Computed values

compound  system  functional  remark  result
gas-phase ion-pair formation e⁻ + MoO2(NMe2)2 → MoO(NMe2)2⁺ + O⁻ + e⁻  -  PBE0-D3(BJ)//ωB97X-D3(BJ)  not checked against measurements  thermochemical threshold energy at 0 K 11.36 eV
methylated a-SiO2 (SiOCH model) with 2.8 Si-CH3 and 1.4 OH per nm²  reaction O-H* + WF6 → O-WF5* + HF, 10 Pa gas pressure, 1.45 nm² cell  transition-state theory on r2SCAN+rVV10  this method missed its lab check on sticking probabilities; one patch of a glass that a learned potential made; the slab may have a lower form  Arrhenius activation energy of the reaction from the adsorbed state (250 °C) 0.75 eV; log10 of the prefactor of the reaction from the adsorbed state in s⁻¹ (250 °C) 11.2; log10 of the rate constant of the reaction from the adsorbed state in s⁻¹ (250 °C) 4.0; log10 of the reverse rate constant in s⁻¹ (250 °C) 4.7; log10 of the reaction probability per collision (250 °C) -7.7
amorphous In-Ga-Zn oxide (In:Ga:Zn = 10:1:1)  Zn atom (bonded to 4 O at 1.89 to 1.98 Å), defect-free, quenched sample 3  LAK on r2SCAN geometries  such values missed their lab check; a learned potential made the glass  quadrupole coupling C_Q of ⁶⁷Zn -16.1 MHz
amorphous In-Ga-Zn oxide (In:Ga:Zn = 3:1:2)  In atom (bonded to 5 O; 2.72 Å from the defect) at interstitial H (charge +1; as a hydroxyl; nearest metals In at 2.6 Å, In at 2.6 Å, In at 2.7 Å, Ga at 2.8 Å and Ga at 2.9 Å)  HSE06 on r2SCAN geometries  such values missed their lab check, which had only other elements; a learned potential made the glass  quadrupole coupling C_Q of ¹¹⁵In 227 MHz
H-passivated Si(100)-2×1 surface made up of H–Si–Si–H dimers  band of the bend of SiH bonded to three Si (4 modes per cell) at the reacting site before the step Si-H* + HfCp(NMe2)3 → Si-Hf(C5H5)(NMe2)2* + HNMe2, cell covering 1.2 square nanometres  r2SCAN+rVV10  -  harmonic wavenumber (intensity-weighted mean) 618 cm-1; harmonic wavenumber with D in place of H 458 cm-1
CH4(ads) on CoSi2(111) with Si termination  -  rev-vdW-DF2  -  C-H bond length within the adsorbate 1.10 Å
SnF4(001)  reaction Sn* + 4 F* + 3 SiCl4(g) → Sn vacancy + SnFCl3(g) + 3 SiFCl3(g) at a top Sn atom (originally bonded to 6 F), 1.65 nm² cell  r2SCAN+rVV10  this method missed its lab check on which materials etch  overall reaction energy per atom removed 1.80 eV
gaseous Ge(OH)4  name: tetrahydroxygermane  ωB97X-D3(BJ)  -  Ge-O distance (center to ligand) 1.757 Å; smallest O-Ge-O angle 106 degrees; largest O-Ge-O angle 116 degrees
Be on W's site in amorphous W2N  mean over sites  PBEsol on r2SCAN geometries  not checked against measurements; a learned potential made the glass; sites were chosen for an easy hop of the host's atom  binding energy to a neighbouring W vacancy (positive if they attract) -0.15 eV; activation energy of the vacancy hop relative to W's own (barrier difference less binding) -0.57 eV
the transition state of the gas-phase reaction Si(CH3)3(OCH3) + SiH(OSiH3)3 → SiH(CH3)3 + Si(OCH3)(OSiH3)3  singlet path; second reactant: a molecular model of a hydride; surface modeled: silica  ωB97X-D3(BJ)  -  Si-O distance (forming bond) 1.73 Å; Si-O Mayer bond order (forming bond) 0.84
rutile-type TiO2 with 2 substitutional Al on the Ti sublattice and 1 vacancy on the O sublattice per 8-formula-unit cell  lowest-energy arrangement considered, +2% biaxial epitaxial strain, (110) film, space group Cm, No. 8, ideal rutile axes ordered a ≤ b  DFT-PBEsol  not checked against measurements; the cell is polar, so this may be a frozen ferroelectric's response; undoped rutile TiO2 comes out much too soft; includes local shifts around the defects  ionic polarization from formal charges 16.7 μC/cm²
substitutional N at the O site in amorphous HfO2 between two Ru(0001) electrodes  1.4 angstrom from the electrode's outer atomic plane at interface no. 1, bonding partners 3 Hf and 1 Ru, 10.5×10¹³ per square centimetre  LAK  one site in one model; the defect moves or rebonds away from this site; includes a wider rearrangement of the stack; far spins add noise; not checked against measurements  formation energy at the electrode's Fermi level (against N2 molecules and O2 molecules) 3.00 eV